Calculated properties

GGA-PBEsol run on CdHgSeTe (space group Amm2, no. 38) finished: a-axis lattice constant = 5.578 Å, cell length b = 5.688 Å, c-axis lattice parameter = 6.675 Å, calculated density = 8.147 g/cm³, avg. NN distance r_NN = 2.745 Å
GGA-PBEsol run on NiAs-type CrTe, biaxially strained by -2% in the (0001) plane finished: a-axis lattice constant = 3.948 Å, c-axis lattice parameter = 6.019 Å, calculated density = 7.340 g/cm³, avg. NN distance r_NN = 2.731 Å, minimum first-shell coordination distance d_min of Cr = 2.731 Å, maximum first-shell Cr–neighbour separation r_max = 3.010 Å; vs experiment: unstrained CrTe (NiAs type, P63/mmc): a = 3.981, c = 6.211 Å
GGA-PBE run on TiV2NbO8 (space group Pmmm), +1.6% uniaxial strain along [100] finished: a-axis lattice constant = 3.004 Å, cell length b = 6.543 Å, c-axis lattice parameter = 6.600 Å, calculated density = 4.745 g/cm³, avg. NN distance r_NN = 1.982 Å, minimum first-shell coordination distance d_min of O = 1.975 Å
r²SCAN run on ordered Si0.5Ge0.5O2 (space group P21/c, no. 14), biaxially strained by +0.75% in the (001) plane finished: a-axis lattice constant = 5.143 Å, cell length b = 4.340 Å, c-axis lattice parameter = 5.098 Å, calculated density = 5.277 g/cm³, avg. NN distance r_NN = 1.784 Å, minimum first-shell coordination distance d_min of O = 1.761 Å